Computed values

With the study of doping limits (r²SCAN, against HSE06's band edges), we obtain for Na2TeO4 (Pbcn) an n-type doping limit below the conduction band minimum of 0.45 eV.

Calculations on Bi2GeO5 (Cmc21) with r²SCAN with spin-orbit coupling yield a r2SCAN spin splitting at the conduction band minimum of 0.000 meV, a r2SCAN k-linear spin-splitting coefficient at the CBM of 0.13 eV Å, a Rashba-like share of the spin pattern at the bottom of the conduction band (r2SCAN meta-GGA) of 47 %, a fraction of the CBM spin texture along a single axis (r2SCAN) of 100 %, a r2SCAN overall share of conduction-band-edge spins along a single axis of 100 % and a valley splitting at the valence band maximum (r2SCAN) of 0.000 meV.

With r²SCAN, we obtain for Ti3Tc2Pd (P-3m1, no. 164) a ρ of 8.27 g/cc, a ΔE vs. competing phases of 29 meV per atom, an atomization energy per atom of 5.73 eV/atom and a D(E_F) of 0.39 per eV per atom.

With r²SCAN+rVV10, we obtain for AgNO2 (Imm2, no. 44) a magnetization M of 0.00 μ_B/atom.

With the study of a defect in HSE06 (with r²SCAN+rVV10's lattice and size correction), we obtain for Bi on Be's site in ZnBeTe2 (P-4m2) a HSE06 donor ionization energy of 1.02 eV, a defect acceptor charge transition level (CTL) relative to E_V from the HSE06 hybrid functional of 1.80 eV and a deepest defect level from the nearest band edge (HSE06) of 1.02 eV.

Calculations on CrCoPt2 (P4/mmm, no. 123) with r²SCAN yield a modulus of rigidity of 112 GPa and a modulus of elasticity of 281 GPa.

With r²SCAN, we obtain for NdNiGa (Pnma, no. 62) (remark: 4f moments left out) a magnetization M of 0.00 μ_B/atom.

With r²SCAN+rVV10, we obtain for Sc5NS4 (Immm, no. 71) a ρ of 3.75 g/cc, a ΔE vs. competing phases of 95 meV per atom, an atomization energy per atom of 5.91 eV/atom and a D(E_F) of 0.50 per eV per atom.

With PBEsol+U+V (U and V by linear response), we obtain for CoCr2O4 spinel (element: Co) a maximum atomic moment m_max within PBEsol+U+V of 2.51 μ_B.

With r²SCAN+rVV10, we obtain for CsK4CuAs2 (P63/mmc) a bulk elastic modulus of 19 GPa.

With r²SCAN, we obtain for Ti3Rh5 (Pbam) an rms Fermi velocity of 3.22 10⁵ m/s, a plasma energy along the a direction of 2.90 eV, a b-axis plasma frequency of 3.33 eV and a ħω_p,c of 3.01 eV.

With r²SCAN+rVV10, we obtain for TeF4 (P212121) a depth of the in-gap state of the self-trapped hole of 3.40 eV and a self-trapping energy E_ST of a hole of 1.443 eV.

Calculations on ZrOsGe (P-62m, no. 189) with r²SCAN yield a ΔH_f of -0.69 eV/atom.

With r²SCAN+U, we obtain for LiCr(CO3)2 (R-3) a volume per atom of 9.0 Å³/atom.

Calculations on the (001) surface of Ru2P (Pnma) with r²SCAN yield a surface energy γ of 1.90 J m-2.

With r²SCAN, we obtain for Mn13Ge2 (C2/m, no. 12) a bulk elastic modulus of 82 GPa.

Calculations on a neutral vacancy on the S sublattice (V_S) in Lu2CdS4 thiospinel with r²SCAN+rVV10 yield a ΔM_tot per vacancy of 0.00 μ_B.

Calculations on Bi2CuO4 (P4/ncc, no. 130) with r²SCAN+U yield a magnetization M of 0.00 μ_B/atom.

Calculations on Mo3Te4 (R-3, no. 148) with r²SCAN+rVV10 yield a magnetization M of 0.00 μ_B/atom.

Calculations on CdSnAsP (Cc, no. 9) with G0W0 with spin-orbit coupling yield a calculated bandgap of 0.61 eV.

With PBEsol, we obtain for YNiAl4Ge2 (R-3m) a bulk elastic modulus of 93 GPa.

Calculations on the (110) surface of HgBeSe2 (I-42d) with r²SCAN yield a surface energy γ of 0.33 J m-2.

With r²SCAN, we obtain for IrSb2 (P21/c) a ΔH_f of -0.43 eV/atom.

Calculations on CaLaCr2O6 (Pmn21, no. 31) with r²SCAN yield an elongation of the crystal's equilibrium form of 1.08, a flatness of the minimum-surface-energy crystal shape of 1.054, a dominant facet family's share of the equilibrium crystal shape (ECS) area of 24 %, an area-averaged γ of the equilibrium crystal shape (ECS) of 1.36 J m-2, an E_form (5 nm NP) of -2.823 eV/atom and a Wulff crystal sphericity of 0.97.

Calculations on TlCu2Te3(001) surface (Cc, no. 9) with r²SCAN+rVV10 yield a surface energy γ of 0.50 J m-2.

Calculations on CaS3O10(001) surface (P21/c, no. 14) with r²SCAN yield a surface energy γ of 0.17 J m-2.

Calculations on CrGeTe3 (R-3, no. 148) (scheme: MBD-FI, parts: layers) with HSE06+MBD-FI (on r²SCAN+rVV10's structures) yield an exfoliation energy at the HSE06+MBD-FI level of 16.4 meV Å⁻².

With r²SCAN, we obtain for Ba3Ga4O9(10-11) surface (R-3m, no. 166) (remark: perhaps lowered by a distortion) a surface energy γ of 0.65 J m-2.

With HSE06, we obtain for Nd2W3O12 (Pbcn) (remark: 4f levels left out) a calculated bandgap of 6.12 eV.

With PBEsol, we obtain for NbPtGe (Pnma) a ρ of 12.68 g/cc, a ΔE vs. competing phases of -5 meV per atom and a D(E_F) of 0.61 per eV per atom.

Calculations on alpha-Mg2V2O7 (P21/c) with a fit to the RPA's screening (on r²SCAN's bands) yield an inverse range of the dielectric screening of 1.37 Å⁻¹.

Calculations on Ca2La3Ag3MgF18 (P1, no. 1) (no spin) with PBE0 yield a ΔH_f of -3.46 eV/atom.